Computed values

With PET-OMat-S+D3(BJ) (machine-learned potential), we obtain for cubic gallium mononitride(1 1 0) (11.1 Å thick) a surface energy of 2.14 J/m2.
Calculations on the (11-20) surface of Co-Pd compound CoPd (R-3m) (8.0 Å thick) with LDA (remark: doubtful: it includes the strain energy of another functional's geometry) yield a surface energy of 2.38 J/m2.
Calculations on a neutral H interstitial in Ti2SSe3 (P3m1) (24-atom cell, from the pure elements) with LDA (remark: doubtful: it includes the strain energy of another functional's geometry) yield a formation energy of 0.36 eV.
Calculations on Ca<sub>3</sub>SiN (Pm-3m) with r2SCAN yield a bulk modulus of 62 GPa.